{"compound": "Si4C", "space_group": "I41/amd", "method": "DFT (LDA)", "volume per atom [A^3/atom]": 15.2}
{"compound": "orthorhombic CuGeO3", "system": "Co_Cu defect, 1 of 6 replaced", "method": "r2SCAN+rVV10", "remark": "not the ground state; doubtful", "cell spin magnetic moment [μB]": 8, "maximum local spin moment [μB]": 2.606}
{"compound": "orthorhombic Si8 Ti3 W1", "space_group": "#21", "system": "In_Si defect (next to 9 Si, 4 Ti and 1 W), 1 of 16 replaced", "method": "DFT-HSE06", "average DOS within approximately ±0.4 eV of the Fermi level [states/eV per atom]": 0.245}
{"compound": "trigonal Cs2 I6 Na1 V1", "space_group": "#164", "system": "neutral Na_i defect, 30-atom simulation cell", "method": "HISS", "cell spin magnetic moment [μB]": 7, "maximum local spin moment [μB]": 2.800}